Calculated properties

Hf2NSe [P63/mmc] by a learned potential, which relaxed it where DFT didn't → MLIP-relaxed volume 15.20 Å³ per atom, ΔEf (MLIP-only relaxation) -1.514 eV per atom, ML-predicted energy above hull at the ML-relaxed geometry 155 meV atom⁻¹
triclinic La₃B₂N₃ [No. 2] by a learned potential, which relaxed it where DFT didn't → MLIP-relaxed volume 16.41 Å³ per atom, ΔEf (MLIP-only relaxation) -1.046 eV per atom, ML-predicted energy above hull at the ML-relaxed geometry 230 meV atom⁻¹
rhombohedral IrBiTe₃ [No. 160] by the learned potential PET-MAD, at its own relaxed structure and not DFT's → MLIP-relaxed volume 28.65 Å³ per atom, ΔEf (MLIP-only relaxation) -0.223 eV per atom, ML-predicted energy above hull at the ML-relaxed geometry 97 meV atom⁻¹
Sr3Y5As4 [P-3m1] by a learned potential, which relaxed it where DFT didn't → MLIP-relaxed volume 32.37 Å³ per atom, ΔEf (MLIP-only relaxation) -1.116 eV per atom, ML-predicted energy above hull at the ML-relaxed geometry 68 meV atom⁻¹
orthorhombic ThBeN₂ [No. 36] by the learned potential PET-MAD, at its own relaxed structure and not DFT's → MLIP-relaxed volume 13.97 Å³ per atom, ΔEf (MLIP-only relaxation) -1.596 eV per atom, ML-predicted energy above hull at the ML-relaxed geometry -3 meV atom⁻¹
orthorhombic TiBeRb₂O₄ [No. 36] by a learned potential, which relaxed it where DFT didn't → MLIP-relaxed volume 15.97 Å³ per atom, ΔEf (MLIP-only relaxation) -2.695 eV per atom, ML-predicted energy above hull at the ML-relaxed geometry 57 meV atom⁻¹
tetragonal SrSbTe₂ [No. 123] by a learned potential, which relaxed it where DFT didn't → MLIP-relaxed volume 33.58 Å³ per atom, ΔEf (MLIP-only relaxation) -0.929 eV per atom, ML-predicted energy above hull at the ML-relaxed geometry 135 meV atom⁻¹
TaBe2B2 [I4/mmm] by a learned potential, which relaxed it where DFT didn't → MLIP-relaxed volume 8.50 Å³ per atom, ΔEf (MLIP-only relaxation) -0.429 eV per atom, ML-predicted energy above hull at the ML-relaxed geometry 32 meV atom⁻¹